Sc4Pd2NiZn(11-20) surface (R-3m), 4.6 Å thick
functional: r²SCAN
work function: 3.38 eV

SrCuP (P-6m2), neutral P vacancy, periodic cell with 24 atoms
functional: r²SCAN
average outward movement of the atoms coordinating the defect site: 0.320 Å
largest atomic shift in the host crystal: 0.320 Å

Cr6InSi (Pm-3), neutral Si vacancy, periodic cell with 32 atoms
functional: r²SCAN
average outward movement of the atoms coordinating the defect site: -0.079 Å
largest atomic shift in the host crystal: 0.085 Å

P2S3 (Pmn21), sheet, 3 layers
functional: r²SCAN
valence band maximum below the vacuum level: 6.28 eV

Al7P6As (Imm2), Si dopant on an Al site (site 1 of 4), 1 of 14 replaced
functional: DFT-LDA
remark: doubtful: it includes the strain energy of another functional's geometry
substitution energy: 1.65 eV

ordered In0.875Ga0.125P0.25As0.75 (Pmm2), neutral Ga on the As site (site 2 of 4), 32-atom simulation cell, with respect to the elemental phases
functional: PET-OMat-S (machine-learned potential)
defect formation energy: 1.75 eV

Ti2Al5 (C2/m), (100) surface, 17.0 Å film
functional: r²SCAN
surface energy per unit area: 1.98 J/m2

LiIn2BiSeS (Imm2)
functional: PET-OMAD-S (machine-learned potential)
compression modulus: 33 GPa

MnFe2Ni3(110) surface (Amm2), 6.1 Å thick
functional: GGA-PBEsol
work function: 4.34 eV

Al5PSb4 (I-4), neutral Al vacancy (next to 1 P and 3 Sb), 40-atom cell
functional: r²SCAN
average outward movement of the atoms coordinating the defect site: -0.214 Å
largest atomic shift in the host crystal: 0.428 Å

ZnTe (zinc telluride) (P6422)
functional: HSE
a-axis lattice constant: 4.313 Å
c: 9.731 Å

Pd4AuSn(100) surface (C2/m), 12.5 Å thick
functional: PBEsol+DMFT
highest long-lived on-site d-electron moment in the paramagnetic (PM) phase: 0.023 Bohr magnetons
max. d-shell μ_inst: 0.659 Bohr magnetons
quasi-particle mass in units of the bare band mass: 1.031

Cs2PdBi2(010) surface (Cmcm), 15.1 Å thick
functional: r²SCAN+D3(BJ)
valence band maximum below the vacuum level: 2.38 eV

AuAsTe (P-1), (010) surface, 10.7 Å film
functional: rev-vdW-DF2
average DOS within approximately ±0.2 eV of the Fermi level: 0.328 states/eV per atom

TaAsO5, thin film exposing the (100) face, ca. 10 Å thick, in the ordered crystal's own setting
functional: HSE
calculated energy band gap: 3.88 eV

Sc3SeS2 (Immm), neutral Se vacancy, periodic cell with 30 atoms
functional: optPBE-vdW
average DOS within approximately ±0.4 eV of the Fermi level: 0.606 states/eV per atom